Calculated properties

orthorhombic Cs2ZnSn in Pmma, No. 51 by HSE06 hybrid DFT → calculated Eg (direct) 0.27 eV